Mo₁₂Al₃Si (Pmmm) was studied in r2SCAN meta-GGA, where its first-neighbor distance r(Mo–Mo) equals 2.44 angstrom, its dNN(Mo–Si) equals 2.73 angstrom and its dNN(Mo–Al) equals 2.76 angstrom.
Within r2SCAN meta-GGA, GeSi₂O₆ (C2/c) is found to have an oxygen 2p occupation number per atom of 5.1 and an occupied O 2p band centre relative to the VBM of -2.52 eV.